reaction 2 NH* → NH2* + N* on N/Ti-terminated TiN(100)
functional: rev-vdW-DF2
r(N···H) of the scissile bond in the transition structure: 1.25 Å
N–H distance in the transition state, forming bond: 1.39 Å
transition-state imaginary-mode wavenumber with immobile slab atoms, sign dropped: 1335 cm^-1
transition-state net Bader charge of the adsorbate: -1.28 e
ZPE difference between transition state and initial state: -0.07 eV

H loss from Ta(NH2)F3* to give Ta(NH)F3* and H* on the N-terminated (10-11) facet of epsilon-TaN
functional: rev-vdW-DF2
r(N···H) of the scissile bond in the transition structure: 1.35 Å
transition-state imaginary-mode wavenumber with immobile slab atoms, sign dropped: 1243 cm^-1
transition-state net Bader charge of the adsorbate: -0.74 e
ZPE difference between transition state and initial state: -0.20 eV